## MgNiBr4 (space group R-3m)
r2SCAN+rVV10 results
formation energy: -1.2 eV per atom

## Ti$_{2}$ZnIn(001) (space group No. 123)
DFT (r2SCAN) results
surface energy: 2.0 J/m²

## VIrBe$_{4}$ (space group No. 186)
r2SCAN, from the Fermi surface results
mean plasma frequency: 2.86 eV

## CaLaMnNbO6 (space group P21)
hybrid DFT (HSE06) results
calculated least direct gap: 3.40 eV

## Ti$_{2}$PTe$_{2}$ (space group No. 166)
Eliashberg theory (on r2SCAN's linear response, with PBEsol's spin-orbit correction) results
Sommerfeld coefficient γ in r2SCAN, with any correction for spin-orbit coupling: 5.83 mJ/(mol K²)
superconducting temperature by anisotropic Eliashberg theory in r2SCAN, with any correction for spin-orbit coupling: 0.0 K
electron-phonon coupling λ: 0.322
superconducting temperature by isotropic Eliashberg theory in r2SCAN, with any correction for spin-orbit coupling: 0.0 K
product of λ and the phonons' mean square energy in r2SCAN, with any correction for spin-orbit coupling: 200 meV²
logarithmic mean energy of the phonons that couple: 20.5 meV

## rock-salt zirconium nitride (space group No. 225)
DFT (PBEsol) results
density: 7.41 g/cm³
energy above competing phases: -97 meV/atom
states at Fermi level: 0.33 per eV per atom
observed: density 7.09 g/cm³ (cubic, 298 K)

## ZrNb$_{2}$C$_{2}$ (space group No. 166), spin-orbit: if heavy
DFT (r2SCAN) results
phonon-limited resistivity at 300 K along the best direction in r2SCAN, with any correction for spin-orbit coupling: 16.99 μΩ cm
ratio of the highest to the lowest resistivity by direction in r2SCAN, with any correction for spin-orbit coupling: 1.24
phonon-limited resistivity at 77 K by Ziman's formula: 1.54 μΩ cm
rise of the phonon-limited resistivity with temperature at 300 K in r2SCAN, with any correction for spin-orbit coupling: 0.459 % per K
Drude lifetime of the electrons at 300 K in r2SCAN, with any correction for spin-orbit coupling: 20.2 fs
plasma energy in r2SCAN, with any correction for spin-orbit coupling: 3.65 eV

## NiAs-type barium oxide (space group No. 194)
DFT (r2SCAN) results
volume: 21 Å³ per atom